First-principles data

crystal; symmetry; theory; B_0 [GPa]
V3N2; R-3c; MACE-MPA-0 (machine-learned potential); 257
Zr4RuAlN2; P-6m2; PET-MAD-S 1.6 (machine-learned potential); 159
Ca4Ga2Al; R-3m; PBEsol; 33
Sc3In3YN7; R3m; PET-OMAD-S (machine-learned potential); 180